Calculated properties

[HSE06 hybrid DFT] wurtzite GaN (P63mc), Sc on Ga's site next to interstitial H, net spin 1 μB at charge 0 and 0 μB at charge -1 (remark: one charge is never the lowest (negative U); the pair isn't bound at some charges; such barriers missed their lab check, and real ones can be far lower): classical capture barrier from the configuration-coordinate curves (electron capture at charge 0) = 0.06 eV, Marcus capture barrier (electron capture at charge 0) = 0.12 eV, Marcus capture barrier (hole capture at charge -1) = 0.11 eV
[HSE06 hybrid DFT] α-quartz SiO2 (P3221), interstitial Cu, net spin 0 μB at charge +1 and 1 μB at charge 0 (remark: one charge is never the lowest (negative U); one vibration describes it poorly; from an extrapolated curve; such barriers missed their lab check, and real ones can be far lower): classical capture barrier from the configuration-coordinate curves (electron capture at charge +1) = 0.05 eV, Marcus capture barrier (electron capture at charge +1) = 0.11 eV, Marcus capture barrier (hole capture at charge 0) = 1.83 eV
[HISS] InGaZnO4 (indium gallium zinc oxide) (P2/m, #10), P atom occupying an O lattice site, cation-ordered structure, O site coordinated by 2 Ga + 2 Zn, average distance 2.03 Å, total magnetic moment 1 μB for q = 0 and 0 μB for q = -1, metastable configuration for q = -1 (remark: one charge is never the lowest (negative U); such barriers missed their lab check, and real ones can be far lower): classical capture barrier from the configuration-coordinate curves (electron capture at charge 0) = 0.00 eV, Marcus capture barrier (electron capture at charge 0) = 0.01 eV, classical capture barrier from the configuration-coordinate curves (hole capture at charge -1) = 1.34 eV, Marcus capture barrier (hole capture at charge -1) = 0.91 eV
[r2SCAN meta-GGA] zinc-blende Si0.5Ge0.5 (F-43m, #216), Hg atom occupying a Si lattice site, ordered alloy, total magnetic moment 3 μB for q = +1 and 2 μB for q = 0 (remark: the spin is unsure; a lower electronic state was found; one charge would lose its carrier to a band; such barriers missed their lab check, and real ones can be far lower): classical capture barrier from the configuration-coordinate curves (hole capture at charge 0) = 0.16 eV, Marcus capture barrier (hole capture at charge 0) = 0.17 eV